Simulation summary

r²SCAN predicts that NbGaAl2 (I-4m2) has a heat of formation of -0.44 eV/atom.

r²SCAN+rVV10 predicts that KCdAcBr6 (P-31c) has a heat of formation of -1.77 eV/atom.

r²SCAN predicts that MgZr2TaN4 (P2/m) has a heat of formation of -1.58 eV/atom.

r²SCAN predicts that Tl2Ni2US4 (C2/m) has a heat of formation of -0.89 eV/atom.